Simulation summary

BiSbTe3 (R3m, no. 160), nanosheet, layer number N = 1; r2SCAN+D4; energy of formation -0.1 eV/atom